First-principles data

formula, symmetry, theory, remark, result
Ba5Sr4Ca3 intermetallic, P-1, r2SCAN, -, elastic tensor component C44 4.3 GPa; elastic tensor component C55 10.1 GPa; elastic tensor component C66 6.1 GPa; elastic tensor component C14 -0.5 GPa; elastic tensor component C15 0.1 GPa; elastic tensor component C16 5.0 GPa
calcium cobalt silicide CaCo2Si3, Cmcm, r2SCAN, -, elastic tensor component C11 209 GPa; elastic tensor component C12 117 GPa; elastic tensor component C13 62.2 GPa; elastic tensor component C22 264 GPa; elastic tensor component C23 86.4 GPa; elastic tensor component C33 310 GPa
HfZr3Co8 intermetallic, R3m, r2SCAN, -, elastic tensor component C11 286 GPa; elastic tensor component C12 117 GPa; elastic tensor component C13 108 GPa; elastic tensor component C33 294 GPa; elastic tensor component C44 73.8 GPa; elastic tensor component C14 -13.2 GPa
rubidium chromium oxide RbCr3O8, C2/m, r²SCAN+U, -, elastic tensor component C11 50.3 GPa; elastic tensor component C12 25.1 GPa; elastic tensor component C13 8.0 GPa; elastic tensor component C22 132 GPa; elastic tensor component C23 26.9 GPa; elastic tensor component C33 45.4 GPa
In2SnTe2, C2/m, r²SCAN+rVV10, elastically unstable, elastic tensor component C46 -10.2 GPa
scandium oxide Sc6O, Pnma, r2SCAN, -, elastic tensor component C44 32.3 GPa; elastic tensor component C55 35.5 GPa; elastic tensor component C66 34.1 GPa
Sc4PTe2Se, P2/m, r2SCAN, -, elastic tensor component C44 61.4 GPa; elastic tensor component C55 58.2 GPa; elastic tensor component C66 51.6 GPa; elastic tensor component C15 -15.5 GPa; elastic tensor component C25 16.5 GPa; elastic tensor component C35 -0.1 GPa
Y4Ni3MnO12, P-1, r²SCAN+U, -, elastic tensor component C45 0.4 GPa; elastic tensor component C46 1.2 GPa; elastic tensor component C56 -2.2 GPa
Y2SbSe, Pmmn, r²SCAN+rVV10, -, elastic tensor component C44 28.0 GPa; elastic tensor component C55 80.4 GPa; elastic tensor component C66 28.7 GPa
YTi2Ga2 intermetallic, I4/mmm, r2SCAN, -, elastic tensor component C11 112 GPa; elastic tensor component C12 89.0 GPa; elastic tensor component C13 62.8 GPa; elastic tensor component C33 183 GPa; elastic tensor component C44 70.7 GPa; elastic tensor component C66 73.4 GPa
half-Heusler LiCdAs, F-43m, r2SCAN, -, elastic tensor component C11 91.9 GPa; elastic tensor component C12 32.8 GPa; elastic tensor component C44 37.1 GPa
MnCoGa2 intermetallic, I4/mmm, r2SCAN, -, elastic tensor component C11 224 GPa; elastic tensor component C12 86.6 GPa; elastic tensor component C13 95.7 GPa; elastic tensor component C33 169 GPa; elastic tensor component C44 84.5 GPa; elastic tensor component C66 90.8 GPa
C28H22Cd3O20P4, P-1, r²SCAN+rVV10, -, elastic tensor component C44 22.9 GPa; elastic tensor component C55 10.6 GPa; elastic tensor component C66 8.7 GPa; elastic tensor component C14 2.0 GPa; elastic tensor component C15 -1.6 GPa; elastic tensor component C16 0.7 GPa
Na2Sb2(C2O4)F6, C2/c, r2SCAN, -, elastic tensor component C46 -6.6 GPa
Na2Ba2UO2S4, P-1, r2SCAN, -, elastic tensor component C44 25.6 GPa; elastic tensor component C55 24.7 GPa; elastic tensor component C66 17.6 GPa; elastic tensor component C14 -4.3 GPa; elastic tensor component C15 -1.7 GPa; elastic tensor component C16 1.6 GPa
LaPdSi2, Cmcm, r2SCAN, -, elastic tensor component C11 169 GPa; elastic tensor component C12 85.1 GPa; elastic tensor component C13 64.7 GPa; elastic tensor component C22 181 GPa; elastic tensor component C23 86.8 GPa; elastic tensor component C33 178 GPa